Relaxed structures from a DFT study of Ti on Ge's site at the perfect screw dislocation in Ge (Fd-3m)

They can include metastable forms and reference structures, such as a clean host or a free molecule. Learned potentials proposed many of the starting structures, and made any amorphous part.

The defect in the dipole's cell (Ge575Ti, charge -1, net moment 1 μB), relaxed in r2SCAN:
576
Lattice="21.2816 -19.7002 2.0054 20.7081 19.7002 -2.014 0 0 16.0607" pbc="T T T"
Ge 30.179 10.239 -1.007
Ge 27.85 9.45 -0.779
Ge 13.866 6.918 -0.664
Ge 13.867 9.379 -0.734
Ge 25.534 6.178 -0.569
Ge 16.187 10.216 -0.586
Ge 23.178 10.282 -0.57
Ge 16.18 12.677 -0.551
Ge 25.49 13.583 -0.61
Ge 18.555 6.141 -0.492
Ge 20.871 6.982 -0.482
Ge 20.859 9.442 -0.526
Ge 23.167 12.744 -0.515
Ge 18.497 13.513 -0.471
Ge 18.589 3.683 -0.346
Ge 18.47 15.972 -0.331
Ge 20.778 16.823 -0.308
Ge 20.705 19.279 -0.051
Ge 14.188 -0.474 0.048
Ge 16.446 0.382 -0.035
Ge 40.793 0.405 0.006
Ge 27.928 -0.417 0.063
Ge 33.701 0.341 0.099
Ge 5.836 0.472 0.088
Ge 25.749 -3.677 0.41
Ge 14.114 -2.939 0.373
Ge 5.717 2.922 0.375
Ge 36.095 3.675 0.426
Ge 28.071 -2.856 0.544
Ge 33.807 2.797 0.596
Ge 8.049 3.676 0.628
Ge 11.826 -6.3 0.747
Ge 11.835 -3.879 0.668
Ge 30.232 0.167 0.711
Ge 8.05 6.157 0.729
Ge 30.473 -6.93 0.854
Ge 31.364 6.933 0.863
Ge 31.36 9.402 0.944
Ge 10.361 9.437 0.999
Ge 9.474 -6.997 1.083
Ge 10.362 6.967 1.084
Ge 32.768 -6.055 1.19
Ge 32.72 -3.54 1.191
Ge 29.049 3.682 1.188
Ge 29.033 6.146 1.155
Ge 12.691 10.232 1.216
Ge 26.683 10.275 1.273
Ge 26.677 12.747 1.343
Ge 7.064 -2.778 1.44
Ge 12.754 2.802 1.402
Ge 15.051 6.112 1.391
Ge 24.364 7.002 1.447
Ge 17.361 9.406 1.437
Ge 24.354 9.463 1.417
Ge 15.006 13.499 1.443
Ge 15.072 3.65 1.546
Ge 22.045 6.165 1.532
Ge 17.372 6.947 1.488
Ge 19.68 10.245 1.481
Ge 19.667 12.704 1.528
Ge 21.982 13.545 1.517
Ge 4.75 -3.647 1.563
Ge 35.08 -2.907 1.588
Ge 26.725 2.88 1.574
Ge 10.753 -0.568 1.675
Ge 19.762 2.857 1.698
Ge 22.071 3.705 1.67
Ge 21.948 16.003 1.666
Ge 35.041 -0.458 1.944
Ge 26.638 0.427 1.932
Ge 17.538 -0.452 2.033
Ge 24.376 -0.413 2
Ge 2.283 0.436 1.991
Ge 12.97 0.372 1.963
Ge 19.84 0.402 1.976
Ge 37.339 0.395 2.024
Ge 6.973 -0.342 2.117
Ge 20.039 -16.839 2.281
Ge 22.346 -15.986 2.3
Ge 22.235 -3.701 2.303
Ge 17.592 -2.91 2.276
Ge 24.541 -2.856 2.347
Ge 22.324 -13.526 2.435
Ge 19.959 -6.995 2.439
Ge 22.272 -6.156 2.448
Ge 15.285 -3.758 2.382
Ge 37.275 2.844 2.369
Ge 4.545 3.74 2.389
Ge 17.674 -12.744 2.481
Ge 24.638 -12.684 2.51
Ge 17.66 -10.289 2.531
Ge 24.638 -10.223 2.543
Ge 19.974 -9.452 2.484
Ge 15.299 -6.216 2.523
Ge 15.359 -13.574 2.579
Ge 26.961 -6.917 2.619
Ge 10.624 -2.895 2.614
Ge 12.985 -9.51 2.734
Ge 26.955 -9.375 2.683
Ge 12.986 -7.056 2.74
Ge 29.321 -3.64 2.689
Ge 32.564 3.663 2.684
Ge 29.3 -6.114 2.809
Ge 9.202 3.008 2.762
Ge 32.547 6.121 2.819
Ge 9.102 0.597 3.048
Ge 30.18 10.248 3.008
Ge 33.965 -7.004 3.196
Ge 8.3 -6.137 3.161
Ge 30.037 0.582 3.177
Ge 30.208 3.003 3.208
Ge 11.55 6.122 3.163
Ge 27.867 6.959 3.229
Ge 27.857 9.434 3.24
Ge 8.314 -3.66 3.283
Ge 31.646 -2.865 3.324
Ge 11.554 3.649 3.311
Ge 13.861 9.412 3.278
Ge 25.533 6.183 3.447
Ge 13.873 6.945 3.352
Ge 16.189 10.222 3.428
Ge 23.175 10.273 3.441
Ge 25.485 13.57 3.391
Ge 18.547 6.133 3.521
Ge 20.865 6.976 3.528
Ge 20.854 9.436 3.487
Ge 16.177 12.681 3.461
Ge 23.164 12.734 3.495
Ge 18.494 13.519 3.544
Ge 36.267 -3.742 3.583
Ge 3.545 -2.842 3.633
Ge 16.262 2.824 3.616
Ge 25.553 3.726 3.575
Ge 38.58 -2.904 3.699
Ge 23.241 2.886 3.698
Ge 18.577 3.673 3.665
Ge 18.466 15.979 3.686
Ge 20.774 16.825 3.711
Ge 27.894 -0.366 3.942
Ge 3.376 -0.396 3.988
Ge 20.993 -0.424 4.017
Ge 38.552 -0.447 3.966
Ge 16.307 0.375 3.987
Ge 23.273 0.433 3.985
Ge 40.848 0.404 4.009
Ge 20.703 19.279 4.004
Ge 13.988 -0.489 4.098
Ge 33.977 0.387 4.054
Ge 5.635 0.456 4.068
Ge 23.522 -16.809 4.28
Ge 18.877 -16.019 4.33
Ge 18.76 -3.731 4.302
Ge 21.065 -2.879 4.276
Ge 18.789 -6.188 4.44
Ge 25.737 -3.651 4.424
Ge 14.111 -2.939 4.387
Ge 31.776 -0.585 4.383
Ge 5.714 2.92 4.392
Ge 36.078 3.651 4.44
Ge 18.843 -13.56 4.466
Ge 25.81 -13.503 4.521
Ge 21.158 -12.718 4.455
Ge 21.145 -10.258 4.495
Ge 23.463 -9.418 4.536
Ge 16.475 -7.028 4.519
Ge 23.452 -6.957 4.483
Ge 28.054 -2.801 4.545
Ge 14.171 -12.78 4.634
Ge 16.482 -9.486 4.554
Ge 25.77 -6.115 4.58
Ge 11.778 -3.693 4.643
Ge 33.758 2.812 4.594
Ge 28.131 -12.685 4.694
Ge 14.167 -10.328 4.697
Ge 28.132 -10.228 4.707
Ge 11.781 -6.174 4.747
Ge 7.993 3.859 4.684
Ge 8.003 6.279 4.762
Ge 30.468 -6.982 4.884
Ge 31.356 6.96 4.887
Ge 30.46 -9.442 4.959
Ge 10.365 9.431 5.021
Ge 31.357 9.422 4.964
Ge 9.467 -6.982 5.105
Ge 10.357 6.971 5.096
Ge 32.824 -6.289 5.214
Ge 29.035 6.164 5.227
Ge 32.829 -3.87 5.277
Ge 29.031 3.699 5.315
Ge 12.697 10.207 5.269
Ge 26.67 10.287 5.275
Ge 7.073 -2.82 5.422
Ge 15.047 6.105 5.407
Ge 24.349 9.463 5.431
Ge 26.663 12.749 5.354
Ge 12.765 2.765 5.45
Ge 22.038 6.169 5.545
Ge 17.371 6.941 5.505
Ge 24.356 7.004 5.461
Ge 17.36 9.405 5.453
Ge 19.681 10.244 5.496
Ge 19.668 12.706 5.543
Ge 15.014 13.488 5.469
Ge 21.988 13.547 5.531
Ge 4.755 -3.668 5.566
Ge 35.107 -2.934 5.605
Ge 26.706 2.919 5.601
Ge 15.08 3.634 5.568
Ge 9.069 0.551 5.691
Ge 19.755 2.86 5.709
Ge 22.064 3.711 5.681
Ge 21.955 16.008 5.68
Ge 26.759 0.47 5.927
Ge 17.531 -0.454 6.001
Ge 35.181 -0.472 5.964
Ge 6.853 -0.391 5.983
Ge 24.461 -0.393 6.013
Ge 19.813 0.405 5.969
Ge 37.442 0.375 6.032
Ge 12.855 0.328 6.128
Ge 2.293 0.433 6.065
Ge 20.056 -16.842 6.296
Ge 22.359 -15.994 6.315
Ge 22.238 -3.692 6.321
Ge 17.584 -2.909 6.284
Ge 15.281 -3.759 6.402
Ge 24.547 -2.84 6.37
Ge 37.282 2.821 6.374
Ge 4.545 3.738 6.404
Ge 22.333 -13.534 6.45
Ge 17.664 -12.752 6.499
Ge 24.646 -12.692 6.527
Ge 17.653 -10.293 6.548
Ge 19.971 -9.453 6.503
Ge 19.958 -6.994 6.459
Ge 15.3 -6.216 6.531
Ge 22.273 -6.151 6.466
Ge 15.346 -13.591 6.603
Ge 24.635 -10.234 6.559
Ge 26.949 -6.954 6.627
Ge 9.202 2.875 6.631
Ge 12.98 -9.494 6.722
Ge 26.96 -9.419 6.692
Ge 12.979 -7.035 6.707
Ge 29.264 -3.672 6.675
Ge 32.513 3.638 6.715
Ge 29.273 -6.141 6.818
Ge 10.627 -3.023 6.777
Ge 32.527 6.111 6.83
Ge 31.73 -0.637 6.971
Ge 30.174 10.253 7.028
Ge 10.725 -0.612 7.062
Ge 8.281 -6.136 7.184
Ge 31.621 -3.047 7.21
Ge 11.53 6.114 7.176
Ge 27.833 7.034 7.238
Ge 33.98 -7.043 7.282
Ge 8.276 -3.664 7.331
Ge 30.187 2.887 7.321
Ge 11.513 3.64 7.297
Ge 13.866 9.379 7.309
Ge 27.839 9.48 7.25
Ge 13.866 6.917 7.372
Ge 16.187 10.213 7.447
Ge 25.492 13.575 7.416
Ge 18.557 6.141 7.54
Ge 25.522 6.196 7.464
Ge 20.874 6.982 7.549
Ge 20.86 9.442 7.505
Ge 23.181 10.28 7.459
Ge 16.179 12.673 7.485
Ge 23.168 12.742 7.514
Ge 36.277 -3.755 7.607
Ge 3.563 -2.846 7.641
Ge 16.285 2.833 7.643
Ge 25.534 3.741 7.604
Ge 18.496 13.513 7.564
Ge 38.582 -2.91 7.726
Ge 23.226 2.893 7.711
Ge 18.593 3.684 7.688
Ge 18.465 15.972 7.708
Ge 20.774 16.821 7.727
Ge 33.846 0.31 7.921
Ge 38.531 -0.457 8.024
Ge 3.515 -0.397 8.02
Ge 20.962 -0.421 8.015
Ge 27.814 -0.4 8.017
Ge 16.45 0.385 8
Ge 23.255 0.437 7.967
Ge 40.812 0.401 8.046
Ge 20.696 19.276 8
Ge 14.191 -0.471 8.082
Ge 5.834 0.469 8.122
Ge 30.024 0.565 8.219
Ge 23.521 -16.808 8.309
Ge 18.877 -16.022 8.338
Ge 18.752 -3.726 8.314
Ge 21.056 -2.876 8.29
Ge 25.738 -3.667 8.435
Ge 14.115 -2.935 8.405
Ge 5.716 2.919 8.409
Ge 36.071 3.62 8.438
Ge 18.845 -13.564 8.478
Ge 25.813 -13.503 8.547
Ge 21.158 -12.721 8.465
Ge 21.145 -10.263 8.508
Ge 23.461 -9.422 8.55
Ge 16.465 -7.03 8.536
Ge 23.449 -6.963 8.498
Ge 18.78 -6.186 8.455
Ge 14.152 -12.775 8.648
Ge 16.475 -9.489 8.571
Ge 25.768 -6.129 8.591
Ge 28.055 -2.827 8.577
Ge 33.755 2.752 8.565
Ge 14.148 -10.307 8.708
Ge 11.836 -3.875 8.699
Ge 8.048 3.673 8.661
Ge 28.125 -12.666 8.761
Ge 28.127 -10.214 8.754
Ge 11.827 -6.294 8.779
Ge 8.048 6.153 8.763
Ge 30.46 -6.975 8.897
Ge 31.357 6.964 8.907
Ge 30.462 -9.44 8.977
Ge 10.359 9.428 9.04
Ge 31.362 9.426 8.98
Ge 9.473 -6.987 9.115
Ge 10.362 6.96 9.12
Ge 32.785 -6.198 9.239
Ge 29.002 6.271 9.224
Ge 32.784 -3.741 9.311
Ge 28.993 3.853 9.288
Ge 12.69 10.219 9.274
Ge 26.68 10.284 9.313
Ge 12.755 2.803 9.435
Ge 15.051 6.115 9.427
Ge 26.676 12.752 9.378
Ge 7.064 -2.78 9.47
Ge 17.374 6.947 9.521
Ge 24.363 7.008 9.487
Ge 17.362 9.407 9.471
Ge 24.353 9.468 9.452
Ge 19.681 10.245 9.513
Ge 15.004 13.493 9.482
Ge 21.983 13.543 9.549
Ge 4.751 -3.653 9.592
Ge 35.1 -2.944 9.619
Ge 26.713 2.918 9.605
Ge 15.073 3.652 9.58
Ge 22.046 6.168 9.568
Ge 19.667 12.704 9.562
Ge 10.754 -0.567 9.705
Ge 19.767 2.859 9.734
Ge 22.076 3.708 9.712
Ge 21.947 16.001 9.699
Ge 34.984 -0.497 9.945
Ge 26.625 0.458 9.945
Ge 24.369 -0.397 10.023
Ge 2.277 0.433 10.032
Ge 12.971 0.374 9.995
Ge 19.844 0.405 10.024
Ge 37.298 0.363 10.037
Ge 17.542 -0.45 10.073
Ge 6.974 -0.344 10.15
Ge 20.044 -16.843 10.313
Ge 22.348 -15.987 10.333
Ge 22.233 -3.698 10.331
Ge 17.595 -2.908 10.31
Ge 15.288 -3.754 10.415
Ge 24.537 -2.843 10.375
Ge 37.257 2.815 10.393
Ge 4.543 3.739 10.422
Ge 22.324 -13.529 10.467
Ge 17.659 -12.767 10.51
Ge 24.637 -12.687 10.542
Ge 19.967 -9.461 10.515
Ge 19.955 -7.001 10.47
Ge 22.269 -6.156 10.479
Ge 15.338 -13.611 10.602
Ge 17.65 -10.305 10.56
Ge 24.634 -10.227 10.575
Ge 26.952 -6.927 10.647
Ge 15.301 -6.211 10.555
Ge 10.624 -2.893 10.645
Ge 26.949 -9.383 10.713
Ge 29.292 -3.662 10.704
Ge 32.557 3.629 10.698
Ge 12.988 -9.498 10.767
Ge 12.989 -7.047 10.772
Ge 29.285 -6.13 10.837
Ge 30.11 0.584 10.791
Ge 9.202 3.008 10.794
Ge 32.553 6.1 10.833
Ge 30.181 10.258 11.047
Ge 9.103 0.597 11.08
Ge 8.3 -6.132 11.194
Ge 30.206 2.977 11.192
Ge 11.55 6.122 11.199
Ge 33.963 -7.021 11.283
Ge 8.315 -3.657 11.316
Ge 31.62 -2.945 11.292
Ge 11.553 3.649 11.344
Ge 27.859 7.001 11.305
Ge 13.861 9.412 11.328
Ge 27.853 9.465 11.297
Ge 13.873 6.944 11.392
Ge 25.485 13.57 11.427
Ge 25.534 6.191 11.49
Ge 20.855 9.436 11.519
Ge 16.189 10.223 11.462
Ge 23.175 10.274 11.476
Ge 16.176 12.681 11.5
Ge 23.165 12.735 11.528
Ge 36.256 -3.75 11.64
Ge 16.265 2.823 11.648
Ge 25.566 3.732 11.625
Ge 18.548 6.134 11.554
Ge 20.866 6.976 11.563
Ge 18.493 13.52 11.578
Ge 38.566 -2.907 11.74
Ge 3.545 -2.845 11.664
Ge 23.256 2.889 11.741
Ge 18.579 3.673 11.699
Ge 18.461 15.981 11.722
Ge 20.77 16.826 11.743
Ge 28.006 -0.331 11.864
Ge 38.48 -0.452 12.022
Ge 3.378 -0.399 12.022
Ge 16.308 0.375 12.022
Ge 23.315 0.436 12.038
Ge 20.689 19.28 12.03
Ge 13.989 -0.487 12.131
Ge 21.023 -0.419 12.061
Ge 33.879 0.309 12.062
Ge 40.799 0.396 12.05
Ge 5.636 0.457 12.1
Ge 31.627 -0.663 12.17
Ge 23.52 -16.811 12.314
Ge 18.767 -3.729 12.334
Ge 21.074 -2.876 12.311
Ge 18.861 -16.032 12.354
Ge 25.754 -3.632 12.439
Ge 14.112 -2.937 12.419
Ge 5.714 2.922 12.424
Ge 18.836 -13.571 12.495
Ge 21.152 -12.722 12.484
Ge 21.144 -10.26 12.525
Ge 16.477 -7.029 12.549
Ge 23.458 -6.951 12.512
Ge 18.791 -6.188 12.471
Ge 36.067 3.628 12.464
Ge 25.81 -13.503 12.553
Ge 16.482 -9.49 12.584
Ge 23.463 -9.414 12.566
Ge 25.777 -6.1 12.607
Ge 28.067 -2.763 12.561
Ge 33.756 2.755 12.601
Ge 14.17 -12.79 12.657
Ge 28.13 -12.682 12.725
Ge 14.168 -10.334 12.724
Ge 28.131 -10.224 12.738
Ge 11.779 -3.689 12.675
Ge 7.993 3.863 12.716
Ge 11.782 -6.169 12.779
Ge 8.004 6.284 12.792
Ge 30.46 -6.971 12.921
Ge 31.375 6.94 12.911
Ge 30.456 -9.432 12.993
Ge 31.364 9.408 12.99
Ge 9.468 -6.974 13.14
Ge 10.357 6.98 13.127
Ge 10.364 9.443 13.053
Ge 32.793 -6.223 13.27
Ge 29.066 6.121 13.255
Ge 12.688 10.24 13.306
Ge 26.668 10.296 13.327
Ge 32.746 -3.784 13.367
Ge 29.103 3.633 13.351
Ge 15.049 6.099 13.439
Ge 26.662 12.756 13.396
Ge 7.073 -2.819 13.453
Ge 12.764 2.764 13.481
Ge 17.371 6.942 13.536
Ge 24.356 7.003 13.5
Ge 17.361 9.405 13.484
Ge 24.349 9.463 13.467
Ge 19.682 10.245 13.527
Ge 15.007 13.499 13.501
Ge 4.755 -3.668 13.598
Ge 35.064 -2.939 13.648
Ge 26.755 2.911 13.636
Ge 15.08 3.63 13.598
Ge 22.039 6.168 13.579
Ge 19.671 12.706 13.572
Ge 21.989 13.549 13.562
Ge 9.07 0.551 13.721
Ge 19.759 2.859 13.742
Ge 22.068 3.71 13.717
Ge 21.957 16.01 13.708
Ge 26.92 0.463 13.946
Ge 17.539 -0.455 14.032
Ge 6.855 -0.39 14.013
Ge 24.573 -0.385 14.05
Ge 19.824 0.404 14.002
Ge 35.011 -0.492 14.07
Ge 2.284 0.434 14.092
Ge 37.315 0.362 14.087
Ge 12.851 0.327 14.159
Ge 20.039 -16.847 14.326
Ge 22.348 -15.996 14.344
Ge 17.588 -2.91 14.314
Ge 15.283 -3.76 14.432
Ge 22.258 -3.685 14.351
Ge 24.575 -2.837 14.4
Ge 37.256 2.819 14.416
Ge 4.543 3.743 14.432
Ge 22.331 -13.534 14.479
Ge 17.658 -12.762 14.527
Ge 19.97 -9.454 14.533
Ge 19.964 -6.993 14.489
Ge 22.28 -6.147 14.496
Ge 15.341 -13.607 14.626
Ge 24.646 -12.685 14.556
Ge 17.653 -10.299 14.577
Ge 24.643 -10.223 14.588
Ge 15.302 -6.217 14.56
Ge 12.983 -9.498 14.75
Ge 26.968 -9.395 14.72
Ge 12.98 -7.038 14.735
Ge 26.97 -6.922 14.655
Ge 29.329 -3.582 14.676
Ti 31.628 0.099 14.712
Ge 9.203 2.877 14.66
Ge 32.566 3.595 14.748
Ge 29.29 -6.069 14.842
Ge 10.626 -3.023 14.808
Ge 32.546 6.083 14.849
Ge 10.723 -0.613 15.094
Ge 8.28 -6.134 15.218
Ge 31.574 -2.529 15.153
Ge 11.53 6.117 15.204
Ge 33.96 -6.997 15.323
Ge 30.305 2.61 15.279
Ge 11.512 3.642 15.326
Ge 27.856 6.991 15.264
Ge 8.276 -3.663 15.363
Ge 36.262 -3.744 15.643
Ge 25.553 3.719 15.631
Ge 3.564 -2.844 15.67
Ge 16.283 2.828 15.671
Ge 23.239 2.887 15.741
Ge 38.57 -2.906 15.758
Ge 38.503 -0.451 16.043
Ge 3.518 -0.394 16.043
Ge 20.992 -0.422 16.038
Ge 23.3 0.429 15.985
Ge 23.517 -16.806 16.336
Ge 18.758 -3.724 16.344
Ge 21.066 -2.876 16.318
Ge 18.859 -16.031 16.368
Ge 18.838 -13.57 16.508
Ge 21.152 -12.725 16.494
Ge 21.145 -10.266 16.538
Ge 23.452 -6.966 16.528
Ge 18.783 -6.184 16.484
Ge 25.816 -13.496 16.575
Ge 16.477 -9.489 16.6
Ge 23.461 -9.423 16.579
Ge 16.468 -7.029 16.565
Ge 25.771 -6.133 16.622
Ge 14.161 -12.779 16.675
Ge 14.151 -10.311 16.735
Ge 28.128 -12.653 16.79
Ge 28.134 -10.196 16.781
Ge 30.467 -9.405 17.003
